Calculations on the (221) surface of Cs8PdI6 (space group Pm-3m, No. 221) with r²SCAN+rVV10 yield a specific surface energy of 0.2 J m⁻².
With DFT (r2SCAN), we obtain for the (11-20) surface of ordered Sr2ZrGe0.5Si0.5O6 (space group R-3, No. 148) a specific surface energy of 1.5 J m⁻².
Calculations on the (100) surface of BaMg2Ga2N4 (space group P4/m) with DFT (r2SCAN) yield a specific surface energy of 1.3 J m⁻².
Calculations on the (001) surface of ordered CsGa0.5Al0.5Se1.5S0.5 (space group C2/c, No. 15) with DFT (r2SCAN) yield a specific surface energy of 0.2 J m⁻².